First-principles data

We ran r2SCAN+SOC on the (001) face of tetragonal Ta-Ru compound Ta2Ru in I4/mmm (19.3 Å thick layer) and found that its D(E) averaged from about 0.2 eV below to about 0.2 eV above EF is 1.064 states/eV per atom. When a substitutional Ta impurity at the Zr site (Ta_Zr) (site 2 of 3) in trigonal ordered Hf0.5Zr0.5C in P3m1 (1 out of 9) is calculated with r2SCAN+rVV10, the D(E) averaged from about 0.4 eV below to about 0.4 eV above EF is 0.137 states/eV per atom. When the (10-10) face of hexagonal Nb-Ni compound NbNi2 in P63/mmc (4.1 Å thick layer) is calculated with DFT-HSE06, the D(E) averaged from about 0.2 eV below to about 0.2 eV above EF is 0.768 states/eV per atom. We ran DFT-PBEsol on monoclinic Ir3Se2Te4 in C2/m and found that its D(E) averaged from about 0.4 eV below to about 0.4 eV above EF is 0.211 states/eV per atom. We ran DFT-HSE06 on a neutral Cu self-interstitial (Cu_i) in monoclinic strontium copper nickel fluoride SrCuNiF6 in C2 (27 atoms per supercell) and found that its theoretical largest eigenvalue gap in the neighborhood of the Fermi level is 1.845 eV, its theoretical E_LUMO − E_HOMO is 0.245 eV, its net spin magnetic moment per cell is 8 μ_B and its maximum spin magnetic moment on a single atom is 1.788 μ_B. When a neutral Pt-on-Ge antisite (Pt_Ge) (site 2 of 3) in tetragonal barium platinum copper germanide Ba2Pt3CuGe4 in P-4m2 (30 atoms per supercell) is calculated with DFT-HSE06, the D(E) averaged from about 0.4 eV below to about 0.4 eV above EF is 0.444 states/eV per atom. When trigonal Mn-Ir-Sn compound MnIr5Sn6 in P-31m (middle dopant pair) is calculated with DFT-r2SCAN, the D(E) averaged from about 0.4 eV below to about 0.4 eV above EF is 0.445 states/eV per atom, the DOS spin polarization near EF is -6.00 %, the net spin magnetic moment per cell is 7.076 μ_B, the maximum spin magnetic moment on a single atom is 3.901 μ_B and the defect–defect interaction energy (negative if attractive) is -0.250 eV. When a neutral S-site vacancy (V_S) (site 2 of 3) in orthorhombic ordered W0.25Mo0.75S1.5Se0.5 in Imm2 (24 atoms per supercell) is calculated with GW (G₀W₀@r2SCAN), the theoretical largest eigenvalue gap in the neighborhood of the Fermi level is 1.030 eV and the theoretical E_LUMO − E_HOMO is 1.030 eV. When H4NI phase III is calculated with DFT (LDA), the theoretical Eg^dir is 3.779 eV. When a substitutional vanadium impurity at the Ta site (site 4 of 5) in orthorhombic Ta-Mo compound Ta7Mo in Pmmm (1 out of 28) is calculated with DFT-PBEsol, the D(E) averaged from about 0.4 eV below to about 0.4 eV above EF is 1.160 states/eV per atom. When a substitutional P impurity at the N site (P_N) (next to 2 Sc and 3 Y) in orthorhombic yttrium scandium nitride YSc2N3 in Cmcm (1 out of 18) is calculated with DFT-HSE06, the theoretical largest eigenvalue gap in the neighborhood of the Fermi level is 1.832 eV and the theoretical E_LUMO − E_HOMO is 1.832 eV. When NbSn2PtTe8 in P2/m is calculated with r2SCAN+D3(BJ), the a-axis length is 6.040 Å, the b lattice parameter is 8.103 Å, the length of lattice vector c is 7.274 Å, the density is 7.212 g/cm3, the average nearest-neighbor distance is 2.777 Å and the lattice angle β of the conventional cell is 90.21 °. We ran DFT-PBEsol on cubic cesium sodium erbium chloride Cs2NaErCl6 in Fm-3m (remark: doubtful: the cells may be in different spin or electronic states, so their differences needn't come from the stated change) and found that its D(E) averaged from about 0.4 eV below to about 0.4 eV above EF is 0.568 states/eV per atom. When a substitutional Os impurity at the Fe site (Os_Fe) in B2 FeCo (1 out of 16) is calculated with DFT-PBEsol, the D(E) averaged from about 0.4 eV below to about 0.4 eV above EF is 0.884 states/eV per atom, the DOS spin polarization near EF is -59.48 %, the net spin magnetic moment per cell is 69.54 μ_B and the maximum spin magnetic moment on a single atom is 2.781 μ_B. We ran DFT-r2SCAN on Ga substituting for Sn (site 1 of 2) in Ba4Sn3O10 in I4/mmm (1 in 6) and found that its net spin magnetic moment per cell is 1 μ_B and its maximum spin magnetic moment on a single atom is 0.123 μ_B. We ran vdW-DF on a substitutional Cl impurity at the Te site (Cl_Te) (site 1 of 2) in rhombohedral Bi3Sc8AsTe4 in R-3m (1 out of 8) (remark: doubtful: it includes the strain energy of another functional's geometry) and found that its substitution energy is -0.68 eV. When a substitutional Si impurity at the N site (Si_N) (site 6 of 8) in monoclinic zinc nitride ZnN6 in C2 (1 out of 48) is calculated with r2SCAN+D3(BJ)-ATM, the net spin magnetic moment per cell is 1 μ_B and the maximum spin magnetic moment on a single atom is 0.260 μ_B. We ran DFT-PBEsol on the (100) face of tetragonal Fr4OCl2 in I4/mmm (11.6 Å thick layer) and found that its γ_surf is 0.05 J m⁻². We ran DFT (LDA) on the (11-20) face of rhombohedral ScYCSe in R3m (3.6 Å thick layer) and found that its electron affinity χ is 2.35 eV. We ran mBEEF on the (001) surface of Ag3Al in C2/c (9.4 Å film) (remark: doubtful) and found that its D(E) averaged from about 0.2 eV below to about 0.2 eV above EF is 0.319 states/eV per atom. When tetragonal V-Fe-Ni-Zn compound V2FeNi3Zn6 in I4mm is calculated with DFT-PBEsol (remark: doubtful), the formation enthalpy is -0.09 eV/atom. When SrPbCa2Zn2S6 in Amm2 is calculated with SevenNet-0 (machine-learned potential), the formation enthalpy is -1.36 eV/atom. When a neutral Li-site vacancy (V_Li) (site 2 of 2) in monoclinic lithium calcium thorium telluride Li2CaThTe4 in P2/m (32 atoms per supercell) is calculated with DFT-r2SCAN, the theoretical largest eigenvalue gap in the neighborhood of the Fermi level is 1.400 eV and the theoretical E_LUMO − E_HOMO is 0.000 eV. We ran DFT-HSE06 on hexagonal Mg-Sn compound MgSn5 in P-62m (remark: doubtful: it includes the strain energy of another functional's geometry) and found that its formation enthalpy is 0.10 eV/atom. We ran DFT-PBEsol on tetragonal NpAsSe in P4/nmm and found that its D(E) averaged from about 0.4 eV below to about 0.4 eV above EF is 1.929 states/eV per atom, its DOS spin polarization near EF is 88.89 % and its maximum spin magnetic moment on a single atom is 3.333 μ_B. We ran r2SCAN-L on Bi substituting for Te (site 3 of 3) in 1T'-TaTe2 in C2/m (1 in 18) and found that its D(E) averaged from about 0.4 eV below to about 0.4 eV above EF is 0.448 states/eV per atom. When the (110) face of orthorhombic lanthanum cobalt platinum germanide La2CoPtGe4 in Amm2 (6.1 Å thick layer) is calculated with PET-OMat-S (machine-learned potential), the γ_surf is 1.02 J m⁻². When the (110) face of tetragonal Ca-La-Zn compound CaLaZn in I4mm (10.2 Å thick layer) is calculated with DFT-r2SCAN, the γ_surf is 0.72 J m⁻². We ran DFT-PBEsol on Mg2SeS in P-4m2 and found that its V/N is 24.3 Å^3/atom. When K substituting for Ti in Ti3Sn in Pm-3m (1 in 24) is calculated with DFT-HSE06, the D(E) averaged from about 0.4 eV below to about 0.4 eV above EF is 0.879 states/eV per atom. We ran r2SCAN+SOC on a neutral Pd-site vacancy (V_Pd) (site 1 of 3) in tetragonal Pd4Sr2GeAs3 in P-4m2 (30-atom supercell, elemental reference states) (remark: doubtful: it includes the strain energy of another functional's geometry) and found that its ΔEf is 1.06 eV. We ran DFT-HSE06 on trigonal strontium zinc bismuth hydride SrZnBiH in P3m1 and found that its a-axis length is 4.540 Å, its length of lattice vector c is 5.081 Å, its density is 6.645 g/cm3, its average nearest-neighbor distance is 2.197 Å and its closest atom–atom distance is 1.708 Å.